V<sub>2</sub>N<sub>3</sub> (space group P-3m1), point defect Mo<sub>V</sub>, sublattice concentration 1/14 / GGA-PBEsol / density of states within about 0.4 eV of the Fermi energy: 0.454 states/eV per atom